compound	space group	method	formation energy per atom [eV atom⁻¹]
Fe2Ge3	P-4c2, tetragonal	DFT-r2SCAN	0.10